GaSb (F-43m) with N replacing 3.12% of the Sb atoms (5.5×10²⁰ cm⁻³), periodic array of neutral dopants, at the undoped r2SCAN+rVV10 lattice, no spin-orbit coupling by LAK on r²SCAN geometries (remark: not checked against measurements; the doped cell is a semimetal) -> calculated mean energy of the impurity band in the gap (above the valence band edge) 0.68 eV, calculated bottom of the impurity band in the gap (above the valence band edge) 0.00 eV, calculated top of the impurity band in the gap (above the valence band edge) 0.92 eV, filling of the impurity band in the gap 1 %, share on N of the impurity band in the gap 7 %, share on N's neighbors of the impurity band in the gap 21 %
AlSb (F-43m) with C replacing 3.12% of the Al atoms (5.4×10²⁰ cm⁻³), periodic array of neutral dopants, at the undoped r2SCAN+rVV10 lattice, no spin-orbit coupling by r2SCAN (remark: not checked against measurements) -> calculated mean energy of the impurity band in the gap (above the valence band edge) 0.66 eV, calculated bottom of the impurity band in the gap (above the valence band edge) 0.27 eV, calculated top of the impurity band in the gap (above the valence band edge) 0.75 eV, filling of the impurity band in the gap 53 %, share on C of the impurity band in the gap 16 %, share on C's neighbors of the impurity band in the gap 46 %